First-principles data

polar orthorhombic (Pca21) HfO2 with Sr on 6.25% of the cation sites and compensating vacancies on 3.12% of the O sites, clamped to the polar phase's (001) plane at +2% biaxial strain, in its own lowest orientation, one quasi-random Hf30Sr2O62 cell / r2SCAN+rVV10 / effective coordination number of Sr 6.1 / mean bond length of Sr 2.459 Å / effective coordination number of Hf 6.4 / mean bond length of Hf 2.129 Å / effective coordination number of O 3.2 / mean bond length of O 2.132 Å